r2SCAN+U+rVV10 predicts that Rb₂NaCuBr₅ (space group Cmc2₁, #36) has a volume magnetization μ_0M of 0.040 T.